DFT results

According to rev-vdW-DF2, Si3H8(ads) on Mo3Si(110) with Si termination and a precoverage of 8.9 Si/nm² (1.35 nm² cell) (remark: this method missed its lab check on clean surfaces; it may split as it lands; it binds differently on the clean surface) has an adsorption energy penalty vs. the clean surface (positive = weaker binding) of 1.57 eV.
According to DFT-r2SCAN, the recoil ejection of H from the surface of rearranged form of amorphous Al2O3 with OH (kick along the outward normal to the H atom, which has 1 H-O bond to the surface and is outermost, 1.11 nm² cell at 0 K) (remark: a learned potential made the glass) has a H–O bond length to the surface before the recoil of 0.97 angstrom, a q(H) of the kicked atom (Bader partitioning, before recoil) of 0.65 e and a pre-recoil average Bader net charge of the oxygen atoms bonded to it of -1.44 e.
According to LAK on r2SCAN geometries, a Zn atom (bonded to 4 O at 1.87 to 2.21 Å) in amorphous GaZnO_x (Ga/Zn = 1/1) (defect-free, quenched sample 7) (remark: such values missed their lab check; a learned potential made the glass) has a ⁶⁷Zn quadrupole coupling C_Q (eQV_zz/h) of 34.4 MHz.
According to DD-PBE0, oxygen vacancy (V_O) in amorphous indium gallium tin oxide with In:Ga:Sn = 4:1:1 (mean over sites) (remark: a learned potential made the glass; not checked against measurements; leaves out sites that trap nothing, so probably too deep for the whole film; some of its traps are shallow in r2SCAN, and may ionise in a larger cell) has an E_CBM - E(2+/0) of -0.23 eV, a thermodynamic transition level ε(+2/0) measured downwards from the CBM, after any downhill hop in each charge state of -0.48 eV and a depth of the +2/0 charge-transition level below the conduction-band minimum, same site for both charge states of 0.03 eV.
According to rev-vdW-DF2, N-terminated ε-TaN(10-11) with one Ta atom 0.6 Å below the surface replaced by S (S relaxes off the site) (remark: this method missed its lab check on pure metals; metastable, as the impurity lies over 1 eV lower away from the site) has an E_sub (S from H2S(g) − H2(g), Ta to Ta(s)) of 0.93 eV.
At the DFT-r2SCAN level, interstitial iodine (I_i) diffusion in orthorhombic iridium silicide IrSi [Pnma] (at rest I takes a site of Si and pushes that atom out, at the highest saddle for diffusion in three dimensions, I next to 4 Ir and 4 Si, host Ir/Si displaced off the lattice sites) shows a d_min(I-Ir) of 2.44 angstrom, a d_min(I-Si) of 2.65 angstrom, an I–vacancy distance (vacancy on the nearest ideal Si site) of 1.12 angstrom and a distance from I to the nearest Ir vacancy of 1.3 angstrom.
According to DFT-PBEsol, monolayer α-In2Se3-type AlInS3 whose planes run S, Al, S, In, S from the bottom (relaxed from a polar start, fourfold metal below and sixfold above) (remark: not checked against measurements; another form is lower than the polar one) has a vacuum-aligned VBM (upper-side vacuum) of -6.829 eV and an EC − E_vac,top of -5.240 eV.
At the r2SCAN+rVV10 level, cubic rocksalt (B1) GaN with magnesium and germanium substituting 8.33% and 8.33% of the cations, respectively (stress-free, one quasi-random Ga40Mg4Ge4N48 cell) shows an ECN of N of 5.9 and an average bond length lav of N of 2.102 angstrom.
According to DFT-HSE06, Zn on Al's site in InAl3As4 [P-43m] (an ordered alloy, with the pure elements as reservoirs) (remark: not checked against measurements) has a ΔHf (EF = E_VBM + Eg/2) of 0.66 eV, an equilibrium charge state for a mid-gap Fermi level of -1 e, a formation energy at the VBM for charge state 0 of 1.46 eV and a formation energy at the VBM for charge state -1 of 1.74 eV.
At the DFT-r2SCAN level, a complex of carbon incorporated on the nitrogen sublattice and oxygen incorporated on the nitrogen sublattice in hexagonal BN (at the measured lattice, charge 0) (remark: such values missed their lab check) shows an initial-state ΔEB(N 1s), defective minus perfect crystal, for a single atom 2.2 Å from the defect centre (lower signed value of 2 site types there) of 0.02 eV, a N 1s BE shift vs. defect-free bulk in the initial-state approximation (single atom 2.2 Å from the defect centre, higher-valued of 2 environments at this distance) of 0.09 eV, an initial-state N 1s core-level binding-energy shift relative to the perfect crystal, averaged over 2 atoms 3.3 Å from the defect center of 0.52 eV, an initial-state N 1s core-level binding-energy shift relative to the perfect crystal, averaged over 2 atoms 3.4 Å from the defect center of -0.41 eV, a N 1s XPS binding energy shift from the pristine host (initial-state approximation, one atom 3.7 Å away from the defect center) of 0.56 eV and a N 1s XPS binding energy shift from the pristine host (initial-state approximation, one atom 3.8 Å away from the defect center) of -0.47 eV.
According to RPBE//r2SCAN+rVV10, the reaction Mg* + 2 F* + 2 CH3CN(g) → Mg vacancy + MgF2(CH3CN)2(g) at a top Mg atom (originally bonded to 5 F) on (110) MgF2 (1.58 nm² cell) (remark: not checked against measurements) has an overall reaction energy per atom removed of 2.98 eV.
According to rev-vdW-DF2, CHOH on Mo(321) with 9.0 preadsorbed CO per nm² (1.11 nm² cell) (remark: the layer rearranges into a higher form than its reference, and a lower one may exist; the layer has a lower arrangement that the search missed; the search may have missed a lower arrangement of the layer) has a net adsorbate charge (Bader partitioning of the electron density) of -0.62 e, an adsorbate-induced work function change of -0.53 eV and a highest-frequency harmonic mode of the adsorbate of 3481 cm-1.
According to r2SCAN+rVV10, one H2O molecule in a-CaMgSi2O6 (at one cell's bottleneck, centred 1.51 Å from the nearest atom of the undisturbed glass, closest contact H to O 1.24 Å, at the transition state) (remark: a learned potential made the glass; bonds of the glass change; for the intact gas, which may also react with the glass; the gas reacts beyond the saddle; a lower path may be missing) has a net charge of the molecule from Bader analysis of -0.10 e, a longest molecular bond length of 1.121 angstrom, a max. atomic displ. (host atoms) of 0.78 angstrom and a strain energy of the glass network of 1.53 eV.
At the HISS level, a Ga vacancy with added H near the interface of amorphous SiO2 on β-Ga2O3(-201) (2.5 Å into the β-Ga2O3 from interface 1) (remark: one site in one model; not checked against measurements) shows an Eb(H) at constant q = -1 (vs. free H atom, Eb > 0 means bound) of 4.32 eV, an Eb(H) at constant q = -2 (vs. free H atom, Eb > 0 means bound) of 5.28 eV and a binding energy (positive if bound) relative to a free H atom (Fermi level at the CBM of β-Ga2O3) of 3.19 eV.
At the RPBE//rev-vdW-DF2 level, the surface reaction SiH4* + Br* → SiH3* + HBr* on the Si-terminated Mo5Si3(110) surface (remark: not checked against measurements) shows a surface reaction energy ΔE, each adsorbate in its own cell of 1.10 eV.
At the optB88-vdW on rev-vdW-DF2 geometries level, an ordered monolayer of the sulfonic acid C8H18O3S (R-SO3H → RSO3* + ½ H2, R = octyl) on bare TiN(100) (4.48 molecules per nm², 2 per cell) (remark: this kind of calculation missed its lab check; such changes were mostly too negative; noisy by about 0.05 eV) shows a ΔΦ of 0.78 eV.
At the PBE0-D3(BJ) on r2SCAN+rVV10 geometries level, the reaction Ga-O + NH3 → Ga-NH2 + H-O of one molecule with one Ga-O bond in a-Ga2O3 (at one 1.78 Å bond picked for a low transition state, with the attacked Ga bonded to 4 O, and the leaving O to 2 Ga at an angle of 140° to the bond) (remark: barely checked against measurements; a learned potential made the glass; other bonds change too; probably about 0.2 eV too low, to judge by coupled cluster on molecules; the search is unsure in glasses with a metal; the attacked bond doesn't fully break) shows an energy of the transition state with respect to the separated reactants (free molecule and glass) of 0.29 eV and an activation energy Ea from the lowest-energy pre-reaction state at the bond of 0.42 eV.
According to DFT-HSE06, a gallium dangling bond back-bonded to three N atoms with an H atom added, near the interface of Si3N4 on the polar faces of Al0.25Ga0.75N (0.6 Å into the Al0.25Ga0.75N from interface 1, the metal face, (0001), of Al0.25Ga0.75N against Si3N4) (remark: one site in one model; a lower structure may be missing; not checked against measurements) has a binding energy (positive if bound) relative to interstitial H 5.8 Å into the Al0.25Ga0.75N, Fermi level at mid-gap of Al0.25Ga0.75N of 0.29 eV.
At the harmonic transition-state theory on optB88-vdW//rev-vdW-DF2 level, the reaction CH3OH* → CH3O* + H* on Ru(0001) precovered with 2.5 acac per nm² (1.59 nm² cell, acac: acetylacetonate) (remark: the same calculation in rev-vdW-DF2 missed its lab check on clean surfaces' barriers) shows a log10 of the forward rate constant in s⁻¹ at 200 °C of 7.5, a log10 of the forward rate constant in s⁻¹ at 300 °C of 8.6, a log10 of the forward rate constant in s⁻¹ at 400 °C of 9.4 and a common logarithm of the rate constant of the back reaction in s⁻¹ per site, at 300 °C and unit coverages of 2.8.
At the rev-vdW-DF2 level, solid Cr(C11H14)(CO)3 (C11H14 has SMILES CC1Cc2ccccc2C1C) (molecular crystal, space group P212121, 4 formula units per primitive cell) (remark: this method missed its lab check on differences between like compounds) shows a ZPE correction to the sublimation energy of -4.2 kJ mol⁻¹.
At the DFT-r2SCAN level, a Ga atom (bonded to 4 O; 3.67 Å from the defect) at interstitial H (charge -1; as H on metal; nearest metals Ga at 1.7 Å, In at 2.0 Å, Ga at 2.6 Å, In at 3.6 Å and Ga at 3.7 Å) in amorphous InGaO_x (In/Ga = 3/1) (remark: such values missed their lab check; a learned potential made the glass; usually not the lowest form at this charge) shows a ⁷¹Ga quadrupole coupling constant (C_Q) of -20.2 MHz and an asymmetry parameter η of the electric field gradient tensor of 0.59.
According to rev-vdW-DF2//r2SCAN+rVV10, the reaction LaCl3* + pyridine(g) → LaCl3(py)* (py = pyridine) at a top La atom (originally bonded to 6 O) on bare hexagonal La2O3(0001) (1.20 nm² cell) (remark: not checked against measurements; a state may be metastable) has a ligand uptake energy (negative = exothermic) of -0.30 eV.
According to r2SCAN+rVV10, layered hexagonal phase of Al0.67Sc0.33N containing zinc at 2.08% and titanium at 2.08% of the cation sites, constrained to stay flat (stress-free, one quasi-random Al30Sc16TiZnN48 cell) has a cell volume per cation of 21.92 Å3 and a unit-cell c/a ratio of 1.250.
According to PBEsol ΔSCF on r2SCAN+rVV10 geometries, a Hf atom (bonded to 4 N, and to 2 O of the surface) of intact adsorbed Hf(NMe2)4 on bare (001) surface of monoclinic HfO2 (coverage 0.95 per nm²) (remark: its lab check passed, but had no case like this; the surface is metastable, as it has a lower form; partly dissociated, with a bond stretched by over 18%; includes a rearrangement of the slab; its calibration, in a metal, may not carry over; less sure for a transition metal in a compound) has a Hf 4f7/2 core ionization energy (relative to the vacuum level of the surface with no adsorbate, calibrated using one experimental peak) of 20.76 eV.
At the LAK on r2SCAN geometries level, an O atom (bonded to 2 In and 1 Ga; 2.71 Å from the defect) at an O vacancy (charge 0; the missing O was bonded to 4 In; nearest metals In at 1.7 Å, In at 1.9 Å, In at 2.3 Å, In at 2.4 Å and Ga at 3.5 Å) in amorphous InGaO_x (In/Ga = 2/1) (remark: such values missed their lab check; a learned potential made the glass; it may ionize in a larger cell) shows a nuclear quadrupole coupling constant C_Q of ¹⁷O of 4.76 MHz.
According to r2SCAN ΔSCF on HSE06 geometries, a Hf atom (bonded to 5 O at 2.04 to 2.40 Å and 1 N at 2.04 Å; bonded to the added N; 2.4 Å into the amorphous HfO2 from the interface) at an O vacancy with added N (charge -1; 1.0 Å into the amorphous HfO2 from the interface) in a stack of amorphous HfO2 on amorphous InGa3Zn2O8 (remark: atoms' shifts narrowly missed their lab check; one small model of the interface; the frozen core made Hf's shifts 21% too large in test molecules) has a hafnium 4f binding energy minus its average over the interior of the amorphous HfO2 lacking the defect of -0.65 eV.
At the DD-PBE0 on HSE06 geometries level, a complex of germanium incorporated on the aluminum sublattice and sulfur incorporated on the nitrogen sublattice in wurtzite AlN (charge -1, spin 1/2, about Cs symmetry, nucleus: Ge with 2 N at 2.00 Å, 1 S at 2.52 Å and 2 Al at 2.58 Å, part of the defect and with the most spin) shows a CQ(⁷³Ge) of 67.1 MHz and a Voronoi spin population of the atom of 0.410 electrons.
At the r2SCAN with HSE06 band edges level, sodium incorporated on the aluminum sublattice in cubic gallium aluminum phosphide Ga3AlP4 [P-43m] (an ordered alloy) (remark: not converged with the cell's size; may be too deep) shows an E(+/0) - E_VBM of 0.11 eV and an E_CBM - E(+/0) of 2.17 eV.
At the ωB97M-V//ωB97X-D3(BJ) level, the product complex of the vapor-phase ligand redistribution ZrF4 + TiCl4 → ZrClF3 + TiCl3F (singlet) (remark: not checked against measurements) shows an enthalpy change from the free reactants at 298 K of -53.7 kJ mol⁻¹.
At the HSE06 on r2SCAN geometries level, a Zn atom (bonded to 4 O; to 3 O without the defect; 2.59 Å from the defect) at an O vacancy with one H 2.1 Å away (charge +1; as H on metal; the missing O was bonded to 3 Ga; the metals nearest to the vacant site are Ga at 1.9 Å, Ga at 2.2 Å, Ga at 2.4 Å, Zn at 2.6 Å and Zn at 2.7 Å) in amorphous GaZnO_x (Ga/Zn = 1/2) (remark: such values missed their lab check; a learned potential made the glass) shows a ⁶⁷Zn quadrupole coupling C_Q (eQV_zz/h) of 35.2 MHz.
According to r2SCAN on HSE06 geometries, Ag on Zn's site next to Mg on Zn's site in wurtzite ZnO [P63mc] (charge +1, spin 1, about C1 symmetry, nucleus: Zn with 4 O at 1.95 to 2.01 Å, 3.41 Å from the atom with the most spin) has a CQ(⁶⁷Zn) of 8.93 MHz and a Voronoi spin population of the atom of 0.009 electrons.
At the DFT-r2SCAN level, an extra O atom in amorphous Ru50Ti50 (in one cell, at the most stable site, with nearby atoms Ti 1.99, Ti 2.04, Ti 2.06, Ti 2.07, Ru 2.15 Å away) (remark: a learned potential made the glass) shows a ν_min of the three O modes (host fixed) of 299 cm-1, a vibrational wavenumber of O in the frozen host (intermediate of three modes) of 448 cm-1 and a highest of the three local vibrational mode (LVM) frequencies of O in the frozen host of 513 cm-1.